DFT results

According to DFT (r2SCAN), LuRhH6 in R-3m has an elastic constant C13 of 48.24 GPa, an elastic constant C33 of 153.3 GPa, an elastic constant C44 of 33.07 GPa, a ν_VRH of 0.269, an isotropic aggregate VP of 4.457 km s⁻¹ and an isotropic aggregate VS of 2.506 km s⁻¹. According to HSE12s, BaPtSn3 in I4mm has a mean atomic volume of 26.8 Å³/atom.